First-principles data

Formula	System	Method	Remark	Thermochemical threshold energy at 0 K [eV]
gas-phase ion-pair formation e⁻ + Co(NH2)(iPr-amd) → Co(iPr-amd)⁺ + NH2⁻ + e⁻	iPr-amd: N,N'-diisopropylacetamidinato	ωB97M-V//ωB97X-D3(BJ)	not checked against measurements	8.83